Calculated properties

At the hybrid DFT (HSE06) level, the La_Sr defect in strontium selenite (space group P21/c) shows a transition level ε(+/-) measured from the VBM of 3.76 eV, a transition level ε(+/-) measured down from the CBM of 2.13 eV, a transition level ε(-/3-) measured from the VBM of 4.13 eV and a transition level ε(-/3-) measured down from the CBM of 1.75 eV.
At the DD-RSH-CAM level, the Tl_i defect in Tl2Rb3I5 (space group C2/m) shows a transition level ε(+/0) measured from the VBM of 3.16 eV, a donor ionization energy (+/0) of 1.65 eV, an acceptor ionization energy (0/-) of 3.79 eV and a transition level ε(0/-) measured down from the CBM of 1.02 eV.
At the DFT (r2SCAN) level, the (Al_Si + N_O) complex in zircon (ZrSiO4) (remark: Al_Si–N_O(+6) has rearranged away from the named sites; Al_Si–N_O(+6) may not be converged; Al_Si–N_O(+4) has rearranged away from the named sites) shows a transition level ε(6+/4+) measured from the VBM of 0.01 eV.
At the hybrid DFT (HSE06) level, the Mg_i defect in post-perovskite magnesium metagermanate (remark: further charges may be stable) shows a transition level ε(2+/0) measured from the VBM of 3.80 eV and a transition level ε(2+/0) measured down from the CBM of 0.93 eV.